* MgMn2Au9 (space group No. 123): r2SCAN total DOS at the Fermi energy calculated with SOC 0.37 per eV per atom
* K5BaNbAs4 (space group No. 9): r2SCAN+rVV10 normalized first moment of the occupied As 4s projected density of states about the VBM -9.20 eV, per-atom electron population of the occupied As(4p) states 4.4, normalized first moment of the occupied As 4p projected density of states about the VBM -1.11 eV
* BaHgSnSe4 (space group Ama2): r2SCAN+rVV10 calculated Eg^dir 1.83 eV, calculated band gap with SOC 1.79 eV; vs lab value: BaHgSnSe4 (orthorhombic): band gap 1.98 eV
* Ba2LaMg9 (space group No. 166): r2SCAN volume-normalized absorption cross section of a small nanosphere in water (400–700 nm) 22 μm²/μm³, volume-normalized absorption cross section of a small nanosphere in water (700–1350 nm) 5.2 μm²/μm³